Calculated properties

monoclinic Al7 As4 P3 (C2, no. 5), point defect Ge_{Al} (site 2 of 4), sublattice concentration 1/14 by vdW-DF2 (remark: doubtful: it includes the strain energy of another functional's geometry) => substitutional energy 2.47 eV
tetragonal Hf1 O8 Ti1 Zr2 (P-42m, no. 111), point defect La_{Zr}, sublattice concentration 1/4 by revTPSS (remark: doubtful: it includes the strain energy of another functional's geometry) => substitutional energy 2.63 eV
S1 Se1 Ti1, point defect P_{S} in a sheet, sublattice concentration 1/12 by DFT (PBE) (remark: doubtful: it includes the strain energy of another functional's geometry) => substitutional energy 1.82 eV
InN (F-43m), O substituting for N, 1 in 16 by vdW-DF-C09 (remark: doubtful: it includes the strain energy of another functional's geometry) => substitutional energy -2.31 eV
MAX-phase Ti2AlN, point defect W_{Ti}, sublattice concentration 1/16 by DFT (PBE) (remark: doubtful: it includes the strain energy of another functional's geometry) => substitutional energy 1.84 eV
trigonal Mo1 N2 Ti1 (P-3m1, no. 164), point defect C_{N}, sublattice concentration 1/18 by DFT (PBEsol) => substitutional energy 2.07 eV
monoclinic Ga1 In1 N2 (Cm, no. 8), point defect C_{N} (site 6 of 6), sublattice concentration 1/18 by r2SCAN+D3(BJ) => substitutional energy 3.28 eV
Ga4As3P (P-43m), S substituting for P, 1 in 4 by MACE-MPA-0+D3(BJ) (machine-learned potential) => substitutional energy -0.29 eV